Simulation summary

formula	symmetry	case	functional	remark	specific surface energy [J/m2]	experimental value
fcc cobalt(1 1 0) surface	-	8.7 Å slab	PET-OMat-S (machine-learned potential)	-	2.5	Co (Fm-3m): mean surface energy 2.282 J/m² (high temperature, near melting point)
Mg2Sc	P63/mmc	(10-10) surface, 5.5 Å film	AM05	doubtful: it includes the strain energy of another functional's geometry	1.0	-
Zr₂Si (dizirconium silicide)	I4/mcm, no. 140	(1 0 1) surface plane, 4.1 Å slab	RPBE	doubtful: it includes the strain energy of another functional's geometry	1.9	-
Pt₂CdSn(112̄0) surface	P6̄m2, no. 187	6.2 Å slab	PET-OMAD-S (machine-learned potential)	-	1.1	-
LT-TiPtGe(1 1 0) surface	-	6.2 Å slab	DFT-LDA	-	2.3	-
α-cristobalite silica(0 0 1) surface	-	5.2 Å slab	DFT (PBE)	doubtful: it includes the strain energy of another functional's geometry	2.0	SiO2 (phase not stated): mean surface energy 0.287 J/m² (surface free energy in vacuo)
HfMoSi(1 0 0) surface	Pnma, no. 62	6.9 Å slab	PET-OMAD-S (machine-learned potential)	-	3.0	-
Cu (copper)	Fm3̄m, no. 225	(1 1 0) surface plane, 6.3 Å slab	LDA (VWN)	doubtful: it includes the strain energy of another functional's geometry	2.1	Cu (Fm-3m): mean surface energy 1.65 J/m²
ordered Sc₀.₇₅Al₀.₂₅N(0 1 0) surface	C2/m, no. 12	7.7 Å slab	optB88-vdW	doubtful: it includes the strain energy of another functional's geometry	3.1	-
TiCrAlC(101̄0) surface	P3̄m1, no. 164	12.8 Å slab	r2SCAN meta-GGA	doubtful: it includes the strain energy of another functional's geometry	2.9	-
Pt2Si	I4/mmm	(100) surface, 5.9 Å film	MACE-MPA-0 (machine-learned potential)	doubtful	1.4	-
NbAs	I41md	(110) surface, 4.9 Å film	SevenNet-0 (machine-learned potential)	-	1.1	-
rock-salt ZrC	Fm-3m	(001) surface, 14.1 Å film	RPBE	doubtful: it includes the strain energy of another functional's geometry	1.4	ZrC (Fm-3m): mean surface energy 0.9 J/m²
TiO₂ (titanium dioxide)	Pnma, no. 62	(0 0 1) surface plane, 18.0 Å slab	WC	doubtful: it includes the strain energy of another functional's geometry	0.8	TiO2 (rutile, P42/mnm): mean surface energy 2.2 J/m² (calorimetry)
thortveitite-type manganese pyrovanadate(0 1 0) surface	-	12.8 Å slab	r2SCAN meta-GGA	-	0.8	-
FeNi2	Pmmm	(110) surface, 4.0 Å film	MACE-MPA-0 (machine-learned potential)	-	1.8	-